Calculated properties

formula & space group & case & theory & remark & result \\
\hline
amorphous Ga2O3 & - & Ga atom (bonded to 5 O; to 6 O without the defect; 1.98 Å from the defect) at an O vacancy (charge 0; the missing O was bonded to 4 Ga; nearest metals Ga at 1.4 Å, Ga at 2.0 Å, Ga at 2.1 Å, Ga at 2.2 Å and Ga at 3.4 Å) & LAK on r²SCAN geometries & such values missed their lab check; a learned potential made the glass & nuclear quadrupole coupling constant C_Q of ⁷¹Ga -19.5 MHz \\
Hf$_{0.5}$Zr$_{0.5}$O$_{2}$ with the monoclinic P21/c structure, Ca acceptors on 6.25% of the cation sublattice, O-site vacancies (3.12%) providing charge compensation & - & ε$_{xx}$ = ε$_{yy}$ = -2% referred to the polar phase's (001) plane, this phase's own lowest-energy orientation, one SQS realization, Hf$_{15}$Zr$_{15}$Ca$_{2}$O$_{62}$ & HSE06 on r²SCAN+rVV10 geometries & not checked against measurements & calculated band gap E$_{g}$ (counting any defect levels) 5.37 eV \\
amorphous In-Ga-Zn oxide (In:Ga:Zn = 1:4:1) & - & O atom (bonded to 3 Ga; 3.00 Å from the defect) at an O vacancy holding one H (charge +1; as H on metal; the missing O was bonded to 3 Ga; nearest metals Ga at 1.8 Å, Ga at 2.3 Å, Ga at 2.8 Å, Ga at 3.0 Å and Ga at 3.1 Å) & LAK on r²SCAN geometries & such values missed their lab check; a learned potential made the glass & nuclear quadrupole coupling constant C_Q of ¹⁷O 5.33 MHz \\
second intermediate in the aqueous cleavage of the Si-O bond of SiH2(OH)-OSiH3 (a cluster model of hydrogen silsesquioxane) by HF & - & 3 further explicit waters, etchant at 1 mol/L, associative path; at this point: adduct & B3LYP-D4/C-PCM & - & Si–O distance to the leaving group 2.061 Å; new Si–F bond length 1.690 Å; angle of the new bond relative to the bond to the leaving group 179 deg \\
titanium mononitride & #225 & interstitial Cl diffusion, at rest Cl takes a site of N and pushes that atom out, under 1 bar of Cl2, as if the solution stayed dilute and no compound formed & RPBE + harmonic transition-state theory on rescaled r²SCAN geometries and vibrations & not checked against measurements; the small cell strains the interstitial, raising its energy; the small cell strains the saddle, raising its energy & log10 P (permeability in atoms/m/s, T = 100 °C) -128.8; log10 P (permeability in atoms/m/s, T = 400 °C) -63.6; log10 P (permeability in atoms/m/s, T = 800 °C) -33.4 \\
hydroxylated α-cristobalite SiO$_{2}$(101) (4.9 single silanols/nm²) & - & reaction O-H* + SiMe3(NMe2) → O-SiMe3* + HNMe2 (SiMe3(NMe2) = (dimethylamino)trimethylsilane), surface cell area 1.63 nm², p = 10 Pa & transition-state theory on HSE06-D3(BJ)//r²SCAN+rVV10 & r2SCAN+rVV10 missed its lab check on sticking probabilities & log10 of the net rate per site in s⁻¹ at 150 °C, for this reaction in the absence of competing ones 0.5; log10 of the net rate per site in s⁻¹ at 250 °C, for this reaction in the absence of competing ones -0.1; log10 of the net rate per site in s⁻¹ at 350 °C, for this reaction in the absence of competing ones -0.5; log10 of the net rate per site in s⁻¹ at 450 °C, for this reaction in the absence of competing ones -0.8 \\
the aqueous cleavage of the Si-O bond of Si(OH)F2-OSiH3 (a cluster model of SiO2) by two HF & - & 3 further explicit waters, etchant at 1 mol/L, its parts already together, associative path & ωB97M-V/SMD//B3LYP-D4 & this method missed its lab check; a structure keeps a stray imaginary mode & relative Gibbs energy of intermediate 3 (adduct, 25 °C, separated reactants = 0) 11.9 kJ/mol \\
N_O defect in a-In-Ga-Zn-O with a cation ratio of In:Ga:Zn = 2:1:3 & - & O site with Zn–O = 1.89 Å and In–O = 2.05, 2.12 Å before defect formation & HISS & a learned potential made the glass; not checked against measurements, and a related check on crystals missed; one site in one model & (+/−) thermodynamic transition level below the conduction band edge 0.54 eV; (+/−) thermodynamic transition level above the valence band edge 2.37 eV \\
the reaction Al(N(CH3)2)2I* → Al(N(CH3)2)2* + I* on Al-terminated θ-CuAl2(001) & - & - & harmonic transition-state theory on r²SCAN+rVV10//rev-vdW-DF2 & the same calculation in rev-vdW-DF2 missed its lab check on barriers & log10 of the forward rate constant in s⁻¹ at 200 °C 3.8; log10 of the forward rate constant in s⁻¹ at 300 °C 5.3; log10 of the forward rate constant in s⁻¹ at 400 °C 6.4; common logarithm of the rate constant of the back reaction in s⁻¹ per site, at 300 °C and unit coverages 8.2; log10 of the reactive sticking coefficient at 300 °C 0.0 \\
Sr$_{5}$Ti$_{4}$O$_{13}$ member of the Ruddlesden-Popper homologous series & - & (001) film at +0.5% biaxial strain, space group Ccc2, the ideal Ruddlesden-Popper cell's axes a ≤ b & PBEsol on r²SCAN+rVV10 geometries & not checked against measurements; its symmetry isn't settled & average BEC of Sr along a 2.48 e; average Born effective charge of Sr along the b axis 2.48 e; mean Z*$_{cc}$(Sr) 2.65 e; average BEC of Ti along a 7.08 e; average Born effective charge of Ti along the b axis 7.08 e; mean Z*$_{cc}$(Ti) 6.46 e \\
otherwise H-covered 4H-SiC(0001) with bilayer steps & - & reaction CH3* → CH2* + H* (decomposition of an adsorbed fragment; the group's H moves to a surface C atom that is two bonds from its site) at two neighbouring atoms of a step's edge (C-CH3 and bare C), 2.62 nm² cell & ωB97M-V//r²SCAN+rVV10 & not checked against measurements & reaction energy ΔE -0.31 eV \\
gas-phase reaction Ru(dmbd)(CO)2 + Si(NH2)4 → RuH(NHSi(NH2)3)(dmbd)(CO)2 & - & second reactant: a molecular model of an amino group; surface modeled: silicon nitride; dmbd: 2,3-dimethylbutadiene & ωB97M-V//ωB97X-D3(BJ) & not checked against measurements; part of the path wasn't followed, so the barrier may be higher & ΔH‡ (298 K, singlet path, vs. separated reactants) 69.3 kJ/mol \\
monoclinic ZrO2 & P21/c & interstitial O, in its lowest form at each charge & r2SCAN & not checked against measurements & V$_{rel}$ (q = 0) 3.7 Å^3; slope of the defect formation energy versus biaxial strain in the (001) plane (tensile positive) for charge state 0 -33 meV/%; slope of defect formation energy vs. axial tensile strain, uniaxial stress in the [100] direction, q = 0 -8 meV/% \\
BaTiO$_{3}$ perovskite & - & (111) film at 0% biaxial strain, space group Cm, pseudocubic axes a ≤ b ≤ c & r²SCAN+rVV10 & not checked against measurements; functionals give different space groups & average polar shift of Ti in the a direction 0.094 Å; polar displacement parallel to b averaged over titanium sites 0.112 Å; mean polar displacement Δ_Ti along c 0.112 Å \\
amorphous Ga-Zn oxide (Ga:Zn = 1:5) & - & O atom (bonded to 4 Zn at 1.92 to 2.20 Å), defect-free, quenched sample 2 & r2SCAN & such values missed their lab check; a learned potential made the glass & nuclear quadrupole coupling constant C_Q of ¹⁷O -2.67 MHz; asymmetry parameter of the nuclear quadrupole interaction 0.21 \\
(100)-cut slab of B1-AlN (Fm-3m) with 8 cationic layers and vacuum on both sides & - & bare surfaces & r²SCAN+rVV10 & not checked against measurements; the k-mesh can miss a band edge & electron affinity from the bulk CBM, averaged over both surfaces -0.72 eV \\